compound, case, functional, remark, mean bond length of surface nitrogen with 4 cation neighbours [Å], average Bader charge of 4-fold coordinated surface N [e], mean metal–ligand bond length of surface NH2 species attached to 2 metal centres [Å], average Bader charge on surface NH2 groups coordinated to 2 metal atoms [e], mean bond length of surface oxygen with 2 cation neighbours [Å], average Bader charge of 2-fold coordinated surface O [e]
"freestanding ZrO2 membrane with (100) faces and 6 cation layers, derived from the polar oIII polymorph (Pca2_1)", "polar axis ∥ c, 2 O removed and 2 NH put in instead at each surface of a 26 Å² cell", r²SCAN+rVV10, not checked against measurements, 2.18, -1.67, 2.34, -0.68, 2.03, -1.29